crystal  system  method  remark  result
amorphous indium gallium oxide with an atomic In:Ga ratio of 2:1  O atom (neighbours Ga at 1.93 Å (which has 5 O), In at 2.12 Å (6 O), In at 2.23 Å (6 O), In at 2.26 Å (6 O)), sample 3, generated by quenching, no defect introduced  DFT (r2SCAN)  not checked against measurements; a learned potential made the glass  initial-state ΔBE(O 1s) vs. the O mean in the defect-free film -0.02 eV
amorphous In-Ga-Zn oxide (In:Ga:Zn = 2:1:1)  O atom (neighbours In at 2.07 Å (which has 7 O), In at 2.11 Å (5 O), In at 2.11 Å (5 O); 2.39 Å from the defect) at an O vacancy holding one H (charge -1; as H on metal; the missing O was bonded to 1 In, 2 Ga and 1 Zn; nearest metals Ga at 1.6 Å, Ga at 1.6 Å, Zn at 2.1 Å, In at 2.1 Å and In at 3.7 Å)  DFT (r2SCAN)  not checked against measurements; a learned potential made the glass; it may ionize in a larger cell; metals trap two of the electrons, and in HSE06 such forms are almost never as stable as charge +1; without the cell's charged background, about 0.2 eV higher per unit of positive charge; with the core hole its sign may differ  initial-state ΔBE(O 1s) vs. the O mean in the defect-free film -0.25 eV; O 1s BE shift (initial state only, same atom, defective minus pristine) -0.51 eV
amorphous indium zinc oxide with an atomic In:Zn ratio of 5:1  O atom (bonded to 3 In and 1 Zn; 2.78 Å from the defect) at an O vacancy holding one H (charge -1; as H on metal; the missing O was bonded to 3 In; nearest metals In at 1.7 Å, In at 2.0 Å, In at 2.3 Å, In at 2.9 Å and Zn at 3.4 Å)  DFT (r2SCAN)  not checked against measurements; a learned potential made the glass; the structure isn't a minimum in HSE06; it may ionize in a larger cell; metals trap two of the electrons, and in HSE06 such forms are almost never as stable as charge +1; without the cell's charged background, about 0.2 eV higher per unit of positive charge; with the core hole its sign may differ  initial-state ΔBE(O 1s) vs. the O mean in the defect-free film 0.31 eV; O 1s BE shift (initial state only, same atom, defective minus pristine) 0.05 eV
amorphous gallium zinc oxide with an atomic Ga:Zn ratio of 5:1  O atom (bonded to 1 Ga and 2 Zn; 3.30 Å from the defect) at an O vacancy holding two H (charge +2; as one H on metal and a hydroxyl; the missing O was bonded to 2 Ga and 1 Zn; nearest metals Ga at 1.8 Å, Ga at 2.1 Å, Zn at 2.5 Å, Ga at 2.9 Å and Ga at 3.1 Å)  DFT (r2SCAN)  not checked against measurements; a learned potential made the glass; without the cell's charged background, about 0.2 eV higher per unit of positive charge; with the core hole its sign may differ  initial-state ΔBE(O 1s) vs. the O mean in the defect-free film -0.36 eV; O 1s BE shift (initial state only, same atom, defective minus pristine) 0.25 eV
amorphous indium gallium oxide with an atomic In:Ga ratio of 1:5  O atom (bonded to 1 In and 2 Ga; 2.78 Å from the defect) at an O vacancy holding one H (charge -1; as H on metal; the missing O was bonded to 1 In and 2 Ga; nearest metals Ga at 1.7 Å, In at 1.8 Å, Ga at 2.2 Å, Ga at 3.2 Å and Ga at 3.3 Å)  DFT (r2SCAN)  not checked against measurements; a learned potential made the glass; metals trap two of the electrons, and in HSE06 such forms are almost never as stable as charge +1; without the cell's charged background, about 0.2 eV higher per unit of positive charge; with the core hole its sign may differ  initial-state ΔBE(O 1s) vs. the O mean in the defect-free film 0.58 eV; O 1s BE shift (initial state only, same atom, defective minus pristine) 0.03 eV
amorphous 2:3:1 indium-gallium-zinc oxide  O atom (bonded to 2 In and 1 Ga; 3.27 Å from the defect) at an O vacancy holding one H (charge +1; as H on metal; the missing O was bonded to 2 In and 2 Ga; nearest metals Ga at 1.9 Å, In at 2.3 Å, Ga at 2.5 Å, In at 2.8 Å and Ga at 3.6 Å)  DFT (r2SCAN)  not checked against measurements; a learned potential made the glass; without the cell's charged background, about 0.2 eV higher per unit of positive charge; with the core hole its sign may differ  initial-state ΔBE(O 1s) vs. the O mean in the defect-free film 0.13 eV; O 1s BE shift (initial state only, same atom, defective minus pristine) 0.31 eV
amorphous indium gallium oxide with an atomic In:Ga ratio of 1:2  O atom (bonded to 3 Ga; 3.99 Å from the defect) at interstitial H (charge +1; as a hydroxyl; nearest metals Ga at 2.4 Å, In at 2.6 Å, In at 2.7 Å, In at 3.0 Å and Ga at 3.1 Å)  DFT (r2SCAN)  not checked against measurements; a learned potential made the glass; without the cell's charged background, about 0.2 eV higher per unit of positive charge; with the core hole its sign may differ  initial-state ΔBE(O 1s) vs. the O mean in the defect-free film 0.68 eV; O 1s BE shift (initial state only, same atom, defective minus pristine) 0.11 eV
amorphous gallium zinc oxide with an atomic Ga:Zn ratio of 1:1  O atom (bonded to 1 Ga and 3 Zn; 3.84 Å from the defect) at interstitial H (charge +1; as a hydroxyl; nearest metals Ga at 2.3 Å, Zn at 2.4 Å, Zn at 2.5 Å, Ga at 2.7 Å and Ga at 2.8 Å)  DFT (r2SCAN)  not checked against measurements; a learned potential made the glass; without the cell's charged background, about 0.2 eV higher per unit of positive charge; with the core hole its sign may differ  initial-state ΔBE(O 1s) vs. the O mean in the defect-free film 0.53 eV; O 1s BE shift (initial state only, same atom, defective minus pristine) 0.07 eV
amorphous 2:1:3 indium-gallium-zinc oxide  O atom (bonded to 1 Ga and 2 Zn; 2.86 Å from the defect) at an O vacancy holding two H (charge 0; as two H on metals; the missing O was bonded to 1 Ga and 3 Zn; nearest metals Zn at 1.9 Å, Zn at 2.0 Å, Zn at 2.5 Å, Ga at 3.2 Å and Zn at 3.3 Å)  DFT (r2SCAN)  not checked against measurements; a learned potential made the glass; with the core hole its sign may differ  initial-state ΔBE(O 1s) vs. the O mean in the defect-free film 0.01 eV; O 1s BE shift (initial state only, same atom, defective minus pristine) 0.16 eV
amorphous Ga<sub>2</sub>O<sub>3</sub>  O atom (bonded to 3 Ga; 2.97 Å from the defect) at an O vacancy holding one H (charge +1; as H on metal; the missing O was bonded to 3 Ga; nearest metals Ga at 1.7 Å, Ga at 1.9 Å, Ga at 2.8 Å, Ga at 2.9 Å and Ga at 3.2 Å)  DFT (r2SCAN)  not checked against measurements; a learned potential made the glass; without the cell's charged background, about 0.2 eV higher per unit of positive charge; with the core hole its sign may differ  initial-state ΔBE(O 1s) vs. the O mean in the defect-free film 0.42 eV; O 1s BE shift (initial state only, same atom, defective minus pristine) 0.06 eV
amorphous indium zinc oxide with an atomic In:Zn ratio of 1:5  O atom (bonded to 4 Zn; 3.30 Å from the defect) at an O vacancy with one H 3.5 Å away (charge -1; as H on metal; the missing O was bonded to 1 In and 3 Zn; the metals nearest to the vacant site are In at 1.6 Å, Zn at 1.9 Å, Zn at 2.6 Å, Zn at 2.6 Å and Zn at 3.0 Å)  DFT (r2SCAN)  not checked against measurements; a learned potential made the glass; metals trap two of the electrons, and in HSE06 such forms are almost never as stable as charge +1; includes a lasting rearrangement of the glass; without the cell's charged background, about 0.2 eV higher per unit of positive charge; with the core hole its sign may differ  initial-state ΔBE(O 1s) vs. the O mean in the defect-free film 0.18 eV; O 1s BE shift (initial state only, same atom, defective minus pristine) 0.31 eV
InGaZnO<sub>4</sub> (amorphous, low density, 5.53 g/cm³)  O atom (bonded to 1 Ga and 2 Zn; 2.76 Å from the defect) at two interstitial H from a split H2 (charge 0; as one H on metal and a hydroxyl; the metals nearest to either H are Zn at 1.7 Å, Zn at 1.7 Å, Zn at 2.3 Å, Ga at 2.4 Å and Ga at 2.6 Å)  DFT (r2SCAN)  not checked against measurements; a learned potential made the glass; with the core hole its sign may differ  initial-state ΔBE(O 1s) vs. the O mean in the defect-free film -0.22 eV; O 1s BE shift (initial state only, same atom, defective minus pristine) -0.57 eV